{"compound": "tungsten diselenide", "space_group": "P63/mmc", "system": "2H polytype, in shear on (0001) along [2-1-10], other stresses relaxed", "method": "r2SCAN+rVV10", "minimum W–Se distance at maximum stress among atoms that are neighbors in the unstrained crystal [angstrom]": 2.53, "largest separation of initially neighbouring tungsten and selenium atoms at the highest stress reached [angstrom]": 2.53}